nickel disilicide (Fm-3m), substrate-free layer, 1.86 nm thick, parallel to the (111) plane, 18 atomic layers, Si termination top and bottom, bulk-truncated d12(Si–Ni) = 0.78 Å | r2SCAN (remark: this method missed its lab check on elements' work functions) | work function: 4.67 eV
CH3O* on Si-terminated tetragonal WSi2(112), periodic surface cell of 1.24 square nanometres | rev-vdW-DF2 (remark: the surface itself rearranges; at best metastable in rev-vdW-DF2; may be far too high, as forms that rebuild the surface were set aside) | work function at an adsorbate density of 12.9 nm⁻²: 2.51 eV | mean Bader charge per adsorbate at 12.9 per nm²: -0.82 e
SiH3 adlayer/HfSi(210) (Si-terminated, b < c < a), periodic surface cell of 1.07 square nanometres | rev-vdW-DF2 | work function at an adsorbate density of 3.7 nm⁻²: 4.45 eV | mean Bader charge per adsorbate at 3.7 per nm²: -0.44 e | work function at an adsorbate density of 4.7 nm⁻²: 4.64 eV | mean Bader charge per adsorbate at 4.7 per nm²: -0.38 e | work function at an adsorbate density of 5.6 nm⁻²: 4.77 eV | mean Bader charge per adsorbate at 5.6 per nm²: -0.39 e
pseudomorphic Co/Fe(110), 2 atomic layers thick | r²SCAN+rVV10 | work function Φ: 4.92 eV | min. distance, first deposited layer to substrate iron atoms: 2.43 Å | Bader partial charge per atom in the first layer: -0.05 e | surface-layer spin moment per atom, magnitude, from Hirshfeld analysis: 1.95 μB | top-layer d-band centroid relative to the Fermi energy: -1.96 eV
single Au atom on free-standing graphene with a divacancy whose rim is decorated with one H on each of its 4 atoms, adsorption geometry, 74-atom sheet under periodic boundary conditions | r²SCAN+rVV10 | adatom-side work function: 4.49 eV
CoAl (Pm-3m), free-standing 1.22 nm thick (111) film, 15 atomic layers, both faces Al-terminated | RPBE on rescaled PBEsol geometries (remark: this method missed its lab check on elements' work functions) | work function: 4.47 eV
pseudomorphic Pb film on monolayer MoS2, 1 ML film | r²SCAN+rVV10 | work function Φ: 4.22 eV | min. distance, first deposited layer to substrate sulfur atoms: 3.38 Å | Bader partial charge per atom in the first layer: 0.08 e | surface-layer spin moment per atom, magnitude, from Hirshfeld analysis: 0.00 μB
Rh (Fm-3m), free-standing 2.29 nm thick (110) film, 17 atomic layers | RPBE on rescaled r²SCAN geometries (remark: this method missed its lab check on elements' work functions) | work function: 4.43 eV
ruthenium monosilicide (Pm-3m), substrate-free layer, 0.42 nm thick, parallel to the (111) plane, atomic layers: 5, termination: Si on both faces | RPBE on rescaled r²SCAN geometries (remark: this method missed its lab check on elements' work functions) | work function: 4.99 eV
CH3O-covered Si-terminated CoSi2(111), periodic surface cell of 1.12 square nanometres | rev-vdW-DF2 (remark: the surface itself rearranges; the thin slab's top layer has slid) | work function at an adsorbate density of 9.9 nm⁻²: 3.39 eV | mean Bader charge per adsorbate at 9.9 per nm²: -0.80 e
SiCl-covered Si-terminated TaSi2(10-12), periodic surface cell of 1.53 square nanometres | rev-vdW-DF2 (remark: the surface itself rearranges) | work function at an adsorbate density of 5.2 nm⁻²: 5.40 eV | mean Bader charge per adsorbate at 5.2 per nm²: -0.22 e | work function at an adsorbate density of 6.5 nm⁻²: 5.42 eV | mean Bader charge per adsorbate at 6.5 per nm²: -0.18 e | work function at an adsorbate density of 10.5 nm⁻²: 5.40 eV | mean Bader charge per adsorbate at 10.5 per nm²: -0.12 e
bare Cu(111) following oxygen adsorption, 13.7 × 10¹⁴ cm⁻² O added, in-plane supercell area: 0.66 nm2 | r²SCAN+rVV10 (remark: a rebuilt layer, which a real surface needn't reach; this method missed its lab check on level shifts) | work function Φ: 5.23 eV | work function change relative to the unmodified surface: 0.28 eV